Calculated properties

r2SCAN run on amorphous InGaZnO4 cooled from the melt at 3 K/ps, Zn atom (bonded to 4 O; 3.87 Å from the defect) at an O vacancy (charge +2; the missing O was bonded to 1 In, 1 Ga and 2 Zn; nearest metals Zn at 2.1 Å, In at 2.2 Å, Zn at 2.3 Å, Ga at 2.6 Å and Ga at 3.6 Å) (remark: such values missed their lab check; a learned potential made the glass; includes a lasting rearrangement of the glass) finished: QCC C_Q for Zn-67 = -20.1 MHz, EFG asymmetry parameter η = 0.68